Simulation summary

Formula & Symmetry & Theory & Result \\
\hline
GeNi$_{3}$ & P6$_{3}$/mmc & DFT-r2SCAN & free-carrier plasma frequency 4.19 eV; Fermi velocity v$_{F}$ (rms) 3.88 ×10⁵ m/s; electrical resistivity times electron MFP 11.7 ×10⁻¹⁶ Ω m²; minimum unscreened plasma frequency 3.24 eV; largest principal value of ω$_{p}$ 5.64 eV; best-axis ρλ 6.20 ×10⁻¹⁶ Ω m² \\
FeNi$_{3}$Se$_{4}$ & P$\bar{4}$3m & DFT-r2SCAN & free-carrier plasma frequency 2.83 eV; Fermi velocity v$_{F}$ (rms) 3.40 ×10⁵ m/s; electrical resistivity times electron MFP 21.6 ×10⁻¹⁶ Ω m²; transport spin polarization P$_{t}$ 85 % \\
PPd$_{6}$SiSr$_{2}$ & R$\bar{3}$m & DFT-r2SCAN & free-carrier plasma frequency 3.22 eV; Fermi velocity v$_{F}$ (rms) 4.38 ×10⁵ m/s; electrical resistivity times electron MFP 23.2 ×10⁻¹⁶ Ω m²; minimum unscreened plasma frequency 2.53 eV; largest principal value of ω$_{p}$ 3.52 eV; best-axis ρλ 20.0 ×10⁻¹⁶ Ω m² \\
HfZrTiIr & Imm2 & DFT-r2SCAN & free-carrier plasma frequency 3.70 eV; Fermi velocity v$_{F}$ (rms) 3.57 ×10⁵ m/s; electrical resistivity times electron MFP 14.0 ×10⁻¹⁶ Ω m²; minimum unscreened plasma frequency 2.61 eV; largest principal value of ω$_{p}$ 4.82 eV; best-axis ρλ 8.37 ×10⁻¹⁶ Ω m² \\
GaPdSn & F$\bar{4}$3m & DFT-r2SCAN & free-carrier plasma frequency 7.63 eV; Fermi velocity v$_{F}$ (rms) 11.6 ×10⁵ m/s; electrical resistivity times electron MFP 10.4 ×10⁻¹⁶ Ω m² \\
Ga$_{8}$LaNi$_{4}$ & I4/mmm & DFT-r2SCAN & free-carrier plasma frequency 4.25 eV; Fermi velocity v$_{F}$ (rms) 5.32 ×10⁵ m/s; electrical resistivity times electron MFP 16.1 ×10⁻¹⁶ Ω m²; minimum unscreened plasma frequency 3.73 eV; largest principal value of ω$_{p}$ 4.49 eV; best-axis ρλ 14.9 ×10⁻¹⁶ Ω m² \\
AsAuSb$_{2}$ & R$\bar{3}$m & DFT-r2SCAN & free-carrier plasma frequency 9.00 eV; Fermi velocity v$_{F}$ (rms) 13.2 ×10⁵ m/s; electrical resistivity times electron MFP 8.53 ×10⁻¹⁶ Ω m²; minimum unscreened plasma frequency 8.95 eV; largest principal value of ω$_{p}$ 9.11 eV; best-axis ρλ 8.49 ×10⁻¹⁶ Ω m² \\
MgP$_{3}$Pt$_{7}$Sr$_{2}$ & I$\bar{4}$m2 & DFT-r2SCAN & free-carrier plasma frequency 2.40 eV; Fermi velocity v$_{F}$ (rms) 3.01 ×10⁵ m/s; electrical resistivity times electron MFP 30.1 ×10⁻¹⁶ Ω m²; minimum unscreened plasma frequency 1.23 eV; largest principal value of ω$_{p}$ 2.81 eV; best-axis ρλ 22.2 ×10⁻¹⁶ Ω m² \\
Ca2Bi3 & Immm & r2SCAN+rVV10 & free-carrier plasma frequency 4.94 eV; Fermi velocity v$_{F}$ (rms) 7.94 ×10⁵ m/s; electrical resistivity times electron MFP 19.0 ×10⁻¹⁶ Ω m²; minimum unscreened plasma frequency 1.36 eV; largest principal value of ω$_{p}$ 7.60 eV; best-axis ρλ 8.64 ×10⁻¹⁶ Ω m² \\
Pd$_{6}$PtZn$_{2}$ & P4$_{2}$/mnm & DFT-r2SCAN & free-carrier plasma frequency 3.36 eV; Fermi velocity v$_{F}$ (rms) 2.64 ×10⁵ m/s; electrical resistivity times electron MFP 14.8 ×10⁻¹⁶ Ω m²; minimum unscreened plasma frequency 2.64 eV; largest principal value of ω$_{p}$ 3.67 eV; best-axis ρλ 13.1 ×10⁻¹⁶ Ω m² \\
Y3CoGa3Si2 & P-62m & DFT-r2SCAN & free-carrier plasma frequency 2.81 eV; Fermi velocity v$_{F}$ (rms) 4.98 ×10⁵ m/s; electrical resistivity times electron MFP 32.5 ×10⁻¹⁶ Ω m²; minimum unscreened plasma frequency 2.70 eV; largest principal value of ω$_{p}$ 3.02 eV; best-axis ρλ 26.9 ×10⁻¹⁶ Ω m² \\
CrMn2FeN & P4/mmm & DFT-r2SCAN & free-carrier plasma frequency 3.59 eV; Fermi velocity v$_{F}$ (rms) 3.00 ×10⁵ m/s; electrical resistivity times electron MFP 13.5 ×10⁻¹⁶ Ω m²; minimum unscreened plasma frequency 3.32 eV; largest principal value of ω$_{p}$ 3.71 eV; best-axis ρλ 12.4 ×10⁻¹⁶ Ω m² \\
ScCuSn & P63mc & DFT-r2SCAN & free-carrier plasma frequency 1.98 eV; Fermi velocity v$_{F}$ (rms) 4.44 ×10⁵ m/s; electrical resistivity times electron MFP 60.9 ×10⁻¹⁶ Ω m²; minimum unscreened plasma frequency 1.37 eV; largest principal value of ω$_{p}$ 2.22 eV; best-axis ρλ 49.8 ×10⁻¹⁶ Ω m² \\
Bi$_{2}$Zr$_{5}$ & C2/c & DFT-r2SCAN & free-carrier plasma frequency 1.54 eV; Fermi velocity v$_{F}$ (rms) 1.60 ×10⁵ m/s; electrical resistivity times electron MFP 36.5 ×10⁻¹⁶ Ω m²; minimum unscreened plasma frequency 1.46 eV; largest principal value of ω$_{p}$ 1.65 eV; best-axis ρλ 31.8 ×10⁻¹⁶ Ω m² \\
Al$_{2}$Ge$_{2}$Yb & P$\bar{3}$m1 & DFT-r2SCAN & free-carrier plasma frequency 2.69 eV; Fermi velocity v$_{F}$ (rms) 4.31 ×10⁵ m/s; electrical resistivity times electron MFP 33.8 ×10⁻¹⁶ Ω m²; minimum unscreened plasma frequency 1.84 eV; largest principal value of ω$_{p}$ 3.03 eV; best-axis ρλ 29.3 ×10⁻¹⁶ Ω m² \\
Ca2Ga7Al & P-4m2 & DFT-r2SCAN & free-carrier plasma frequency 4.73 eV; Fermi velocity v$_{F}$ (rms) 9.04 ×10⁵ m/s; electrical resistivity times electron MFP 21.7 ×10⁻¹⁶ Ω m²; minimum unscreened plasma frequency 2.60 eV; largest principal value of ω$_{p}$ 5.49 eV; best-axis ρλ 16.7 ×10⁻¹⁶ Ω m² \\
TiMn2Rh3 & P4/mmm & DFT-r2SCAN & free-carrier plasma frequency 2.55 eV; Fermi velocity v$_{F}$ (rms) 3.09 ×10⁵ m/s; electrical resistivity times electron MFP 24.8 ×10⁻¹⁶ Ω m²; minimum unscreened plasma frequency 2.20 eV; largest principal value of ω$_{p}$ 2.71 eV; best-axis ρλ 22.0 ×10⁻¹⁶ Ω m² \\
Cr$_{3}$NiV$_{4}$ & Pmmm & DFT-r2SCAN & free-carrier plasma frequency 4.32 eV; Fermi velocity v$_{F}$ (rms) 3.71 ×10⁵ m/s; electrical resistivity times electron MFP 11.0 ×10⁻¹⁶ Ω m²; minimum unscreened plasma frequency 3.91 eV; largest principal value of ω$_{p}$ 4.88 eV; best-axis ρλ 8.08 ×10⁻¹⁶ Ω m² \\
Cu3ZrSe4 & P-43m & DFT-r2SCAN & free-carrier plasma frequency 2.18 eV; Fermi velocity v$_{F}$ (rms) 2.04 ×10⁵ m/s; electrical resistivity times electron MFP 22.2 ×10⁻¹⁶ Ω m² \\
SrFeAuP & P4/nmm & DFT-r2SCAN & free-carrier plasma frequency 2.60 eV; Fermi velocity v$_{F}$ (rms) 3.94 ×10⁵ m/s; electrical resistivity times electron MFP 34.5 ×10⁻¹⁶ Ω m²; minimum unscreened plasma frequency 1.26 eV; largest principal value of ω$_{p}$ 3.06 eV; best-axis ρλ 26.0 ×10⁻¹⁶ Ω m² \\
CuNiZn$_{2}$ & Fm$\bar{3}$m & DFT-r2SCAN & free-carrier plasma frequency 8.17 eV; Fermi velocity v$_{F}$ (rms) 9.11 ×10⁵ m/s; electrical resistivity times electron MFP 6.76 ×10⁻¹⁶ Ω m² \\
B$_{2}$O$_{6}$Rb$_{3}$Sr & P$\bar{3}$m1 & DFT-r2SCAN & free-carrier plasma frequency 0.83 eV; Fermi velocity v$_{F}$ (rms) 0.97 ×10⁵ m/s; electrical resistivity times electron MFP 73.1 ×10⁻¹⁶ Ω m²; minimum unscreened plasma frequency 0.16 eV; largest principal value of ω$_{p}$ 1.01 eV; best-axis ρλ 49.7 ×10⁻¹⁶ Ω m² \\
ScHf2ZrP4 & P2/m & DFT-r2SCAN & free-carrier plasma frequency 5.45 eV; Fermi velocity v$_{F}$ (rms) 7.43 ×10⁵ m/s; electrical resistivity times electron MFP 13.0 ×10⁻¹⁶ Ω m²; minimum unscreened plasma frequency 5.29 eV; largest principal value of ω$_{p}$ 5.56 eV; best-axis ρλ 12.6 ×10⁻¹⁶ Ω m² \\
Au$_{2}$CaIn$_{4}$Y & Amm2 & DFT-r2SCAN & free-carrier plasma frequency 3.51 eV; Fermi velocity v$_{F}$ (rms) 6.82 ×10⁵ m/s; electrical resistivity times electron MFP 28.5 ×10⁻¹⁶ Ω m²; minimum unscreened plasma frequency 3.14 eV; largest principal value of ω$_{p}$ 3.89 eV; best-axis ρλ 23.0 ×10⁻¹⁶ Ω m² \\
AgHf4N3 & R-3m & DFT-r2SCAN & free-carrier plasma frequency 2.70 eV; Fermi velocity v$_{F}$ (rms) 4.28 ×10⁵ m/s; electrical resistivity times electron MFP 32.8 ×10⁻¹⁶ Ω m²; minimum unscreened plasma frequency 2.16 eV; largest principal value of ω$_{p}$ 2.94 eV; best-axis ρλ 27.9 ×10⁻¹⁶ Ω m² \\
Tl3Sc2VSe6 & C2/m & r2SCAN+rVV10 & free-carrier plasma frequency 0.76 eV; Fermi velocity v$_{F}$ (rms) 2.27 ×10⁵ m/s; electrical resistivity times electron MFP 246 ×10⁻¹⁶ Ω m²; minimum unscreened plasma frequency 0.56 eV; largest principal value of ω$_{p}$ 1.05 eV; best-axis ρλ 134 ×10⁻¹⁶ Ω m² \\
Cu$_{2}$PdTiZn & P2$_{1}$/m & DFT-r2SCAN & free-carrier plasma frequency 3.06 eV; Fermi velocity v$_{F}$ (rms) 3.07 ×10⁵ m/s; electrical resistivity times electron MFP 18.2 ×10⁻¹⁶ Ω m²; minimum unscreened plasma frequency 2.35 eV; largest principal value of ω$_{p}$ 3.85 eV; best-axis ρλ 12.2 ×10⁻¹⁶ Ω m² \\
Rh4Zn3Si & R-3m & DFT-r2SCAN & free-carrier plasma frequency 5.62 eV; Fermi velocity v$_{F}$ (rms) 7.61 ×10⁵ m/s; electrical resistivity times electron MFP 12.4 ×10⁻¹⁶ Ω m²; minimum unscreened plasma frequency 5.15 eV; largest principal value of ω$_{p}$ 5.84 eV; best-axis ρλ 11.8 ×10⁻¹⁶ Ω m² \\
CuGa$_{2}$LaPd & P4/nmm & DFT-r2SCAN & free-carrier plasma frequency 4.84 eV; Fermi velocity v$_{F}$ (rms) 5.03 ×10⁵ m/s; electrical resistivity times electron MFP 11.4 ×10⁻¹⁶ Ω m²; minimum unscreened plasma frequency 3.59 eV; largest principal value of ω$_{p}$ 5.36 eV; best-axis ρλ 9.10 ×10⁻¹⁶ Ω m² \\
Nb$_{5}$Sn$_{2}$Ta & P$\bar{4}$m2 & DFT-r2SCAN & free-carrier plasma frequency 3.30 eV; Fermi velocity v$_{F}$ (rms) 2.55 ×10⁵ m/s; electrical resistivity times electron MFP 12.5 ×10⁻¹⁶ Ω m²; minimum unscreened plasma frequency 3.29 eV; largest principal value of ω$_{p}$ 3.32 eV; best-axis ρλ 11.9 ×10⁻¹⁶ Ω m² \\
SrCuIn5 & P4/mmm & DFT-r2SCAN & free-carrier plasma frequency 5.93 eV; Fermi velocity v$_{F}$ (rms) 8.44 ×10⁵ m/s; electrical resistivity times electron MFP 13.0 ×10⁻¹⁶ Ω m²; minimum unscreened plasma frequency 5.22 eV; largest principal value of ω$_{p}$ 6.25 eV; best-axis ρλ 12.2 ×10⁻¹⁶ Ω m² \\
HfZr2O & Pnna & DFT-r2SCAN & free-carrier plasma frequency 2.86 eV; Fermi velocity v$_{F}$ (rms) 3.68 ×10⁵ m/s; electrical resistivity times electron MFP 22.8 ×10⁻¹⁶ Ω m²; minimum unscreened plasma frequency 1.46 eV; largest principal value of ω$_{p}$ 4.29 eV; best-axis ρλ 10.6 ×10⁻¹⁶ Ω m² \\